Simulation summary

trimethylsilylated α-cristobalite SiO₂(101) (2.4 OSiMe3/nm², 2.4 OH/nm²), C atom (in a molecule with no bond to the surface; bonded to 3 C and Hf; one of 2 alike) of intact adsorbed Hf(MeCp)2Me(OMe), θ = 0.61 nm⁻² | PBEsol ΔSCF on r2SCAN+rVV10 geometries (remark: not checked against measurements; one of several forms of this termination) | core-level C 1s binding-energy shift (relative to C bonded to 3 C and Hf in gaseous Hf(MeCp)2Me(OMe)) -0.95 eV
clean (010) face of orthorhombic NiSi (Pnma, shortest axis b), C atom (bonded to 2 H, N and C; C-N 1.49 Å, C-C 1.52 Å; one of 2 alike) of intact adsorbed SiH2(NEt2)2, θ = 0.44 nm⁻² | RPBE ΔSCF on r2SCAN+rVV10 geometries (remark: not checked against measurements; the thin slab distorts; the surface is metastable, as it has a lower form) | core-level C 1s binding-energy shift (relative to C bonded to 2 H, N and C in gaseous SiH2(NEt2)2, after adding the adsorbate-free surface's work function) -0.72 eV
NH₂/H-terminated Si(100)-(2×1) (one of each per dimer, all NH₂ on the same side of the dimer row), C atom (in C5H2F6O2; bonded to 2 C and O) of reacted hexafluoroacetylacetone (enol) (inserted into a surface Si-Si bond), θ = 0.85 nm⁻² | HSE06 ΔSCF on r2SCAN+rVV10 geometries (remark: not checked against measurements; other products may be lower; less sure, as electrons probably drifted into a level that the hole pulls down) | core-level C 1s binding-energy shift (relative to C bonded to O and 2 C in gaseous Hhfac, 1.31, 1.36 and 1.52 Å from its heavy neighbours) -3.25 eV
bare monoclinic HfO2(001), C atom (in C4H13N2Si; bonded to 3 H and N; one of 4 alike) of reacted SiH(NMe2)3 (split into C4H13N2Si (on Hf and O) and C2H6N (on Hf)), coverage 0.95 per nm² | r2SCAN ΔSCF on r2SCAN+rVV10 geometries (remark: not checked against measurements; the surface is metastable, as it has a lower form; other products may be lower) | core-level C 1s binding-energy shift (relative to C bonded to 3 H and N in gaseous SiH(NMe2)3) 0.18 eV | initial-state part of the C 1s shift (relative to C bonded to 3 H and N in gaseous SiH(NMe2)3) 1.06 eV | final-state (screening) part of the C 1s shift (relative to C bonded to 3 H and N in gaseous SiH(NMe2)3) -0.88 eV
Ir(111) surface with a 1/4 ML (2×2) oxygen overlayer in fcc hollow sites, C atom (in C7H9; bonded to H and 2 C; C-C 1.39 to 1.44 Å) of the adsorbed product of the step Ru(EtCp)2 → Ru(EtCp)* + EtCp*, θ = 0.98 nm⁻² | r2SCAN ΔSCF on r2SCAN+rVV10 geometries (remark: not checked against measurements; the product may have lower forms) | core-level C 1s binding-energy shift (relative to C bonded to H, 2 C and Ru in gaseous Ru(EtCp)2, the lower in binding energy of 2 such, after adding the adsorbate-free surface's work function) -0.66 eV | initial-state part of the C 1s shift (relative to C bonded to H, 2 C and Ru in gaseous Ru(EtCp)2, the lower in binding energy of 2 such, after adding the adsorbate-free surface's work function) 2.31 eV | final-state (screening) part of the C 1s shift (relative to C bonded to H, 2 C and Ru in gaseous Ru(EtCp)2, the lower in binding energy of 2 such, after adding the adsorbate-free surface's work function) -2.97 eV
amorphous Al₂O₃ with a surface fluorine density of 7.2 nm⁻², C atom (bonded to 2 O) of intact adsorbed CO2, θ = 0.90 nm⁻² | PBEsol ΔSCF on r2SCAN+rVV10 geometries (remark: not checked against measurements; one small patch, and a learned potential made the glass; the surface is metastable, as it has a lower form; less sure, as electrons probably drifted into a level that the hole pulls down) | core-level C 1s binding-energy shift (relative to C bonded to 2 O in gaseous CO2) 0.65 eV
hydroxylated monoclinic ZrO2(-111), with 4.5 bridging OH per nm², C atom (bonded to 3 H and N; one of 3 alike) of intact adsorbed NMe3, coverage 0.75 per nm² | PBEsol ΔSCF on r2SCAN+rVV10 geometries (remark: not checked against measurements) | core-level C 1s binding-energy shift (relative to C bonded to 3 H and N in gaseous NMe3) -1.06 eV
Pt(111) (clean surface), C atom (bonded to 3 H and C) of intact adsorbed EtSH, θ = 0.94 nm⁻² | r2SCAN ΔSCF on r2SCAN+rVV10 geometries (remark: not checked against measurements) | core-level C 1s binding-energy shift (relative to C bonded to 3 H and C in gaseous EtSH, after adding the adsorbate-free surface's work function) -0.74 eV | initial-state part of the C 1s shift (relative to C bonded to 3 H and C in gaseous EtSH, after adding the adsorbate-free surface's work function) 1.38 eV | final-state (screening) part of the C 1s shift (relative to C bonded to 3 H and C in gaseous EtSH, after adding the adsorbate-free surface's work function) -2.12 eV
Cu(111) (clean surface), C atom (bonded to 3 H and Si; one of 2 alike) of intact adsorbed SiMe2(OMe)2, θ = 1.14 nm⁻² | r2SCAN ΔSCF on r2SCAN+rVV10 geometries (remark: not checked against measurements; the hole is probably overscreened in this small cell) | core-level C 1s binding-energy shift (relative to C bonded to 3 H and Si in gaseous SiMe2(OMe)2, after adding the adsorbate-free surface's work function) -0.21 eV | final-state (screening) part of the C 1s shift (relative to C bonded to 3 H and Si in gaseous SiMe2(OMe)2, after adding the adsorbate-free surface's work function) -1.77 eV
W(110) (clean surface), C atom (bonded to H and 2 C, and to 2 W of the surface) of intact adsorbed tricarbonyl(1,3-cyclohexadiene)ruthenium, θ = 0.88 nm⁻² | r2SCAN ΔSCF on r2SCAN+rVV10 geometries (remark: not checked against measurements; partly dissociated, with a bond stretched by over 18%) | core-level C 1s binding-energy shift (relative to C bonded to H, 2 C and Ru in gaseous Ru(chd)(CO)3, 1.41, 1.43 and 2.19 Å from its heavy neighbours, after adding the adsorbate-free surface's work function) -1.56 eV | initial-state part of the C 1s shift (relative to C bonded to H, 2 C and Ru in gaseous Ru(chd)(CO)3, 1.41, 1.43 and 2.19 Å from its heavy neighbours, after adding the adsorbate-free surface's work function) 1.03 eV | final-state (screening) part of the C 1s shift (relative to C bonded to H, 2 C and Ru in gaseous Ru(chd)(CO)3, 1.41, 1.43 and 2.19 Å from its heavy neighbours, after adding the adsorbate-free surface's work function) -2.59 eV
β-Si3N4(0001) with 6.0 OH and 6.0 NH per nm², C atom (in C12H33N4Zr; bonded to 3 H and C; C-C 1.51 Å) of reacted Zr(NEtMe)4 (turned into C12H33N4Zr (with H from the slab, on O)), coverage 0.67 per nm² | r2SCAN ΔSCF on r2SCAN+rVV10 geometries (remark: not checked against measurements; the surface is metastable, as it has a lower form; other products may be lower) | core-level C 1s binding-energy shift (relative to C bonded to 3 H and C in gaseous Zr(NEtMe)4) 0.58 eV | initial-state part of the C 1s shift (relative to C bonded to 3 H and C in gaseous Zr(NEtMe)4) 1.22 eV | final-state (screening) part of the C 1s shift (relative to C bonded to 3 H and C in gaseous Zr(NEtMe)4) -0.64 eV
Si0.5Ge0.5(100)-(2×1), with one H on each dimer atom, C atom (in C6H18N3Zr; bonded to 3 H and N; one of 6 alike) of the adsorbed product of the step Si-H* + Zr(NMe2)4 → Si-Zr(NMe2)3* + HNMe2, coverage 0.82 per nm² | PBEsol ΔSCF on r2SCAN+rVV10 geometries (remark: not checked against measurements; one random arrangement of the alloy; the product may have lower forms) | core-level C 1s binding-energy shift (relative to C bonded to 3 H and N in gaseous Zr(NMe2)4, a mean over 8 such atoms) -0.02 eV
4H-SiC, P atom occupying a Si lattice site adjacent to a Ti atom occupying a Si lattice site, 4H polytype, charge +1, on the Si site with 4 C at 1.88 to 1.89 Å, atom: C with 1 P at 1.78 Å, 2 Si at 1.90 Å and 1 Ti at 2.05 Å, 1.8 Å from the defect | HSE06 ΔSCF on r2SCAN geometries (remark: such values missed their lab check) | core-level C 1s binding-energy shift (relative to the same site in the perfect crystal) 0.60 eV | core-level C 1s binding-energy shift (relative to the mean over C's sites in the perfect crystal) 0.58 eV
Ru(0001) (clean surface), C atom (in C9H15Pt; bonded to 3 H and Pt; one of 3 alike) of the adsorbed product of the step Pt(MeCp)Me3 → C9H15Pt* + H* (Pt(MeCp)Me3 dissociates at a C-H bond of the ring's methyl), θ = 0.99 nm⁻² | r2SCAN ΔSCF on r2SCAN+rVV10 geometries (remark: not checked against measurements; the product may have lower forms; a charge-transfer final state, so the main line may lie higher) | core-level C 1s binding-energy shift (relative to C bonded to 3 H and Pt in gaseous Pt(MeCp)Me3, after adding the adsorbate-free surface's work function) 0.25 eV